Computed values

r²SCAN, for one domain at 0 K predicts that Na2SrGeO4 in Cmc21, No. 36 has an unsigned longitudinal piezoelectric modulus d in the c direction of 7.0 pC/N.

r²SCAN+rVV10, for one domain at 0 K predicts that Li2MoO4 in Pmn21, No. 31 has an unsigned longitudinal piezoelectric modulus d in the c direction of 17.6 pC/N.

r²SCAN, for one domain at 0 K gives Rb2W4O13 in P6 an unsigned longitudinal piezoelectric modulus d in the c direction of 44.5 pC/N.

r²SCAN+rVV10, for one domain at 0 K gives zinc-blende NaCl an unsigned longitudinal piezoelectric modulus d in the c direction of 0.0 pC/N.

r²SCAN+rVV10, for one domain at 0 K gives Ag2MgI4 in I-42m an unsigned longitudinal piezoelectric modulus d in the c direction of 0.0 pC/N.

r²SCAN, for one domain at 0 K gives YCuTe2 in P3m1, No. 156 an unsigned longitudinal piezoelectric modulus d in the c direction of 3.1 pC/N.

r²SCAN, for one domain at 0 K gives Ba4Ti3GeO12 in R3m, No. 160 an unsigned longitudinal piezoelectric modulus d in the c direction of 17.5 pC/N.

PBEsol, for one domain at 0 K gives DyGeBO5 in P31 an unsigned longitudinal piezoelectric modulus d in the c direction of 2.9 pC/N.

PBEsol, for one domain at 0 K gives LiBF4 in Pmn21, No. 31 an unsigned longitudinal piezoelectric modulus d in the c direction of 4.3 pC/N.

r²SCAN, for one domain at 0 K gives ordered Rb0.5Li0.5F in I-42d, No. 122 an unsigned longitudinal piezoelectric modulus d in the c direction of 0.0 pC/N.

r²SCAN, for one domain at 0 K predicts that SrBi2O3(TeO3) in Cmc21 has an unsigned longitudinal piezoelectric modulus d in the c direction of 4.7 pC/N.

r²SCAN, for one domain at 0 K predicts that Li5Nb5W3O24 in R3 has an unsigned longitudinal piezoelectric modulus d in the c direction of 9.4 pC/N.

r²SCAN, for one domain at 0 K predicts that SD-Li2PO2N has an unsigned longitudinal piezoelectric modulus d in the c direction of 5.0 pC/N.

r²SCAN, for one domain at 0 K gives SrCO3 in Ama2, No. 40 an unsigned longitudinal piezoelectric modulus d in the c direction of 15.1 pC/N.

r²SCAN, for one domain at 0 K gives SrCa3Sb2O in Imm2, No. 44 an unsigned longitudinal piezoelectric modulus d in the c direction of 25.6 pC/N.

r²SCAN+rVV10, for one domain at 0 K predicts that ZnCl2 in Pna21 has an unsigned longitudinal piezoelectric modulus d in the c direction of 9.4 pC/N.

r²SCAN, for one domain at 0 K predicts that NaSbF6 in P312, No. 149 has an unsigned longitudinal piezoelectric modulus d in the c direction of 0.0 pC/N.

r²SCAN+rVV10, for one domain at 0 K predicts that chalcopyrite ZnGeP2 in I-42d, No. 122 has an unsigned longitudinal piezoelectric modulus d in the c direction of 0.0 pC/N.

r²SCAN, for one domain at 0 K gives KV3O6(SeO3)(TeO3) in P63 an unsigned longitudinal piezoelectric modulus d in the c direction of 0.5 pC/N.

r²SCAN, for one domain at 0 K predicts that wurtzite ZnTe in P63mc, No. 186 has an unsigned longitudinal piezoelectric modulus d in the c direction of 1.7 pC/N.

PBEsol, for one domain at 0 K predicts that Rb3Nb3O6(BO3)2 in P31m, No. 157 has an unsigned longitudinal piezoelectric modulus d in the c direction of 42.1 pC/N.

r²SCAN, for one domain at 0 K gives RbOH·H2O in Cm, No. 8 an unsigned longitudinal piezoelectric modulus d in the c direction of 6.2 pC/N.

r²SCAN, for one domain at 0 K gives LiCl in P63mc, No. 186 an unsigned longitudinal piezoelectric modulus d in the c direction of 18.2 pC/N.

r²SCAN+rVV10, for one domain at 0 K gives Na2CuSbBr6 in R3 an unsigned longitudinal piezoelectric modulus d in the c direction of 15.4 pC/N.